Calculated properties

a 6-atom Nb cluster on bare α-Al2O3(0001), lowest form found, unreacted with the surface by rev-vdW-DF2 (remark: the same calculation in r2SCAN+rVV10 missed its lab check) -> island binding energy per atom with respect to well-separated adatoms (> 0 if bound) 2.04 eV, adatom detachment energy (one atom, final state an isolated adatom) 2.38 eV, excess energy per atom relative to the bulk metal 1.86 eV, energy to split into supported clusters of 4 and 2 atoms 3.35 eV, energy to split into supported clusters of 3 and 3 atoms 2.80 eV
gaseous Hf(CH3C(O)O)F3 by ωB97X-D3(BJ) -> μ_tot 4.50 D
Ag at the Σ3 (111)[1-10] symmetric tilt grain boundary (coherent twin) in fcc Rh, substituting for Rh, 3.2 solute atoms per nm² by PBEsol + Landauer transport (remark: the same calculation in r2SCAN missed its lab check on pure metals' clean boundaries; may not be converged) -> solute-induced increase in specific grain boundary resistance 0.12 fΩ m², RA 0.198 fΩ m², average reflection probability R 30.4 %, Landauer conductance divided by cross-sectional area 1.532 ×10¹⁵ S/m²
Ru(0001) (clean), band of the O-C stretch of CH3 bonded to O (one mode per cell) at the reacting site before the step OMe* → O* + CH3* (earlier: OMe is adsorbed alone), simulation cell of 1.0 nm² by DFT (PBEsol) (remark: such values missed their lab check in r2SCAN+rVV10) -> harm. freq. 1004 cm-1